{"compound": "Ta5N6", "space_group": "#193", "system": "V_Ta–C complex, the lowest of the inequivalent Ta sites, C next to 1 N, host N/Ta displaced off the lattice sites", "method": "PBEsol on rescaled r2SCAN geometries", "remark": "not checked against measurements; the real crystal is probably full of vacancies, unlike this ideal one; a site further from the vacancy may bind it more", "binding energy Eb between the vacancy and the C interstitial (zero-point vibrations omitted, positive if binding is favourable) [eV]": -0.35, "C–vacancy binding energy (relative to interstitial C, positive for attraction, with r2SCAN ZPE correction) [eV]": -0.35}
{"compound": "W", "space_group": "#223", "system": "C–vacancy complex, energetically most favorable W site, C adjacent to 6 W", "method": "r2SCAN", "remark": "not checked against measurements", "binding energy Eb between the vacancy and the C interstitial (zero-point vibrations omitted, positive if binding is favourable) [eV]": 1.81, "ZPE-corrected binding energy of interstitial carbon to the vacancy (positive for attraction) [eV]": 1.85}